I2 Li1 Mn2 N1 (I4mm) by r²SCAN => maximum on-site magnetic moment 3.72 Bohr magnetons, net magnetization 0.00 T, energy by which FM order is favored over the best competing order -294.9 meV per magnetic atom
AgMn2FeTe4 (P-4m2) by r²SCAN => maximum on-site magnetic moment 4.26 Bohr magnetons, net magnetization 0.24 T, magnitude of the spin polarisation of the Fermi-level density of states 100 %, energy by which FM order is favored over the best competing order -85.4 meV per magnetic atom
Ac1 La1 Ni2 O6 (R32) by r²SCAN => maximum on-site magnetic moment 1.00 Bohr magnetons, net magnetization 0.20 T, magnitude of the spin polarisation of the Fermi-level density of states 100 %, energy by which FM order is favored over the best competing order 38 meV per magnetic atom
Fe1 Ni1 P1 (Pnma) by r²SCAN => maximum on-site magnetic moment 0.93 Bohr magnetons, net magnetization 0.37 T, magnitude of the spin polarisation of the Fermi-level density of states 58 %, energy by which FM order is favored over the best competing order 12 meV per magnetic atom
Bi2MnFeO6 (Cm) by r2SCAN+U+rVV10 => maximum on-site magnetic moment 3.79 Bohr magnetons, net magnetization 0.09 T, energy by which FM order is favored over the best competing order -71 meV per magnetic atom
Li3 O10 V7 (P1) by r2SCAN+U => maximum on-site magnetic moment 1.98 Bohr magnetons, energy by which FM order is favored over the best competing order -182 meV per magnetic atom
Cr1 F6 K1 Ni1 (P-31c) by r2SCAN+U+rVV10 (remark: the magnetic order is undecided) => maximum on-site magnetic moment 2.41 Bohr magnetons, net magnetization 0.09 T, energy by which FM order is favored over the best competing order 0.0 meV per magnetic atom
Ce3 Tl5 (Cmcm) by r²SCAN => maximum on-site magnetic moment 1.08 Bohr magnetons, net magnetization 0.05 T, magnitude of the spin polarisation of the Fermi-level density of states 6 %, energy by which FM order is favored over the best competing order -9 meV per magnetic atom
Ca1 Co1 F4 (P2/c) by PBE+U => maximum on-site magnetic moment 2.59 Bohr magnetons, net magnetization 0.00 T, energy by which FM order is favored over the best competing order -5 meV per magnetic atom
Fe3 O8 V2 (P-1) by r2SCAN+U (remark: the magnetic order is undecided) => maximum on-site magnetic moment 3.92 Bohr magnetons, net magnetization 0.16 T, energy by which FM order is favored over the best competing order -147 meV per magnetic atom
Ba1 S8 Ti6 (P-6) by r²SCAN => maximum on-site magnetic moment 0.52 Bohr magnetons, net magnetization 0.01 T, magnitude of the spin polarisation of the Fermi-level density of states 28 %, energy by which FM order is favored over the best competing order -3 meV per magnetic atom
As2 Cu2 Mn1 Sr1 (P4/nmm) by r²SCAN => maximum on-site magnetic moment 3.97 Bohr magnetons, net magnetization 0.00 T, magnitude of the spin polarisation of the Fermi-level density of states 0.0 %, energy by which FM order is favored over the best competing order -353 meV per magnetic atom